First-principles data

ThRhSi (P63/mmc)
functional: GGA-PBEsol
ω_log: 6.7 meV
clean-limit London penetration depth: 81 nm
superconducting coherence length in the clean limit: 9 nm
superconducting gap anisotropy on the Fermi surface: 50 %
electron–phonon coupling constant times mean square phonon energy: 235 meV²

CaSiH (R-3m)
functional: GGA-PBEsol
ω_log: 27.7 meV
electron–phonon coupling constant times mean square phonon energy: 653 meV²

Sr2Hg (P4/mmm)
functional: GGA-PBEsol
ω_log: 6.7 meV
electron–phonon coupling constant times mean square phonon energy: 15 meV²

LiScRhGe (F-43m)
functional: GGA-PBEsol
ω_log: 17.0 meV
clean-limit London penetration depth: 59 nm
superconducting coherence length in the clean limit: 199 nm
superconducting gap anisotropy on the Fermi surface: 18 %
electron–phonon coupling constant times mean square phonon energy: 229 meV²
superconducting thermodynamic critical field B_c at T = 0 K: 22 mT